First-principles data

| crystal | symmetry | functional | nearest neighbours (Ti–S) [Å] | nearest neighbours (Zr–S) [Å] |
|---|---|---|---|---|
| rhombohedral ZrTi₄S₈ | #166 | r²SCAN | 2.42 | 2.54 |